GGA-PBEsol run on HfSiC2 (P63mc), under 2.5 GPa pressure finished: softest optical mode frequency at q = 0 (negative if unstable) = 42.12 cm-1
PET-OMAD-S (machine-learned potential) run on TlLaK2I6 (R3) finished: softest optical mode frequency at q = 0 (negative if unstable) = 22.71 cm-1